{"compound": "Li5Nb5W3O24", "space_group": "No. 146", "method": "DD-r2SCANH with spin-orbit coupling", "lowest direct band-to-band transition energy minus band gap in DD-r2SCANH [eV]": 0.01}
{"compound": "FrLaO2", "space_group": "P63/mmc", "method": "DD-r2SCANH with spin-orbit coupling", "lowest direct band-to-band transition energy minus band gap in DD-r2SCANH [eV]": 0.00}
{"compound": "ZrOSe", "space_group": "No. 198", "method": "DD-r2SCANH with spin-orbit coupling", "lowest direct band-to-band transition energy minus band gap in DD-r2SCANH [eV]": 0.67}
{"compound": "NaAlSe2", "space_group": "No. 140", "method": "DD-r2SCANH with spin-orbit coupling", "lowest direct band-to-band transition energy minus band gap in DD-r2SCANH [eV]": 0.18}
{"compound": "LiNbMoO6", "space_group": "No. 146", "method": "DD-r2SCANH with spin-orbit coupling", "lowest direct band-to-band transition energy minus band gap in DD-r2SCANH [eV]": 0.05}
{"compound": "Na3LuTiO5", "space_group": "No. 12", "method": "DD-r2SCANH with spin-orbit coupling", "lowest direct band-to-band transition energy minus band gap in DD-r2SCANH [eV]": 0.00}
{"compound": "CuGaBr4", "space_group": "No. 112", "method": "DD-r2SCANH with spin-orbit coupling", "lowest direct band-to-band transition energy minus band gap in DD-r2SCANH [eV]": 0.00}
{"compound": "Be2Al2Te5", "space_group": "No. 44", "method": "DD-r2SCANH with spin-orbit coupling", "lowest direct band-to-band transition energy minus band gap in DD-r2SCANH [eV]": 0.15}
{"compound": "gamma0-Li2MgSiO4", "method": "DD-r2SCANH", "lowest direct band-to-band transition energy minus band gap in DD-r2SCANH [eV]": 0.00}
{"compound": "Sr2BiTaO6", "space_group": "No. 12", "method": "DD-r2SCANH with spin-orbit coupling", "lowest direct band-to-band transition energy minus band gap in DD-r2SCANH [eV]": 0.17}
{"compound": "GaAl4As5", "space_group": "Imm2", "method": "DD-r2SCANH with spin-orbit coupling", "lowest direct band-to-band transition energy minus band gap in DD-r2SCANH [eV]": 0.13}
{"compound": "anatase (TiO2)", "method": "DD-r2SCANH", "lowest direct band-to-band transition energy minus band gap in DD-r2SCANH [eV]": 0.35}
{"compound": "RaBaSn2O6", "space_group": "Fm-3m", "method": "DD-r2SCANH with spin-orbit coupling", "lowest direct band-to-band transition energy minus band gap in DD-r2SCANH [eV]": 0.00}
{"compound": "Hg2GeSe4", "space_group": "No. 82", "method": "DD-r2SCANH with spin-orbit coupling", "lowest direct band-to-band transition energy minus band gap in DD-r2SCANH [eV]": 0.00}
{"compound": "Cs3Nb(O2)4", "space_group": "No. 121", "method": "DD-r2SCANH with spin-orbit coupling", "lowest direct band-to-band transition energy minus band gap in DD-r2SCANH [eV]": 0.11}
{"compound": "KIBr2Cl2", "space_group": "No. 108", "method": "DD-r2SCANH with spin-orbit coupling", "lowest direct band-to-band transition energy minus band gap in DD-r2SCANH [eV]": 0.02}
{"compound": "Sc2WO6", "space_group": "No. 150", "method": "DD-r2SCANH with spin-orbit coupling", "lowest direct band-to-band transition energy minus band gap in DD-r2SCANH [eV]": 0.11}
{"compound": "tetragonal NbO(PO4)", "method": "DD-r2SCANH with spin-orbit coupling", "lowest direct band-to-band transition energy minus band gap in DD-r2SCANH [eV]": 0.18}
{"compound": "Cs2ZnF4", "space_group": "No. 139", "method": "DD-r2SCANH with spin-orbit coupling", "lowest direct band-to-band transition energy minus band gap in DD-r2SCANH [eV]": 0.73}
{"compound": "Tl2Ba2Si2O7", "space_group": "No. 166", "method": "DD-r2SCANH with spin-orbit coupling", "lowest direct band-to-band transition energy minus band gap in DD-r2SCANH [eV]": 0.51}
{"compound": "tetragonal GeS2", "space_group": "No. 122", "method": "DD-r2SCANH with spin-orbit coupling", "lowest direct band-to-band transition energy minus band gap in DD-r2SCANH [eV]": 0.33}
{"compound": "Ba2TiSnO6", "space_group": "No. 225", "method": "DD-r2SCANH with spin-orbit coupling", "lowest direct band-to-band transition energy minus band gap in DD-r2SCANH [eV]": 0.06}
{"compound": "Li4HfTiN4", "space_group": "No. 10", "method": "DD-r2SCANH with spin-orbit coupling", "lowest direct band-to-band transition energy minus band gap in DD-r2SCANH [eV]": 0.16}
{"compound": "YMg2ZnN3", "space_group": "No. 194", "method": "DD-r2SCANH with spin-orbit coupling", "lowest direct band-to-band transition energy minus band gap in DD-r2SCANH [eV]": 0.00}